{"compound": "Ca3GeO", "space_group": "Pnma", "method": "DFT-r2SCAN", "D_calc [g/cm3]": 3.32, "formation energy ΔEcp relative to the most competing phases [meV/atom]": -21, "cohesive energy per atom [eV/atom]": 4.34}
{"compound": "AgAlSnS4", "space_group": "I-4", "system": "neutral S vacancy", "method": "DFT-r2SCAN", "vacancy-induced Δμ_tot [μ_B]": 0.00}
{"compound": "La2YO3", "space_group": "P-3m1", "system": "(10-12) surface", "method": "DFT-r2SCAN", "remark": "on (10−12), with the saddle 0.10 eV below the gas", "NH3 dissociation barrier starting from the gas-phase molecule at the r2SCAN level [eV]": 0.00}
{"compound": "Zr10In3Sn3", "space_group": "P-62m", "method": "r²SCAN+rVV10, at 300 K with vibrations", "r2SCAN volume at room temperature including vibrational effects [Å³ per atom]": 22.83}